Simulation summary

| Formula | System | Method | Remark | ¹⁷O QCC (C_Q) [MHz] |
|---|---|---|---|---|
| a-InGaZnO4 (cooling rate 3 K/ps) | O atom (bonded to 3 Ga; 2.68 Å from the defect) at an O vacancy holding one H (charge +1; as H on metal; the missing O was bonded to 3 Ga; nearest metals Ga at 1.6 Å, Ga at 2.1 Å, Ga at 2.7 Å, Ga at 2.8 Å and In at 3.3 Å) | LAK on r²SCAN geometries | such values missed their lab check; a learned potential made the glass; includes a lasting rearrangement of the glass | 4.67 |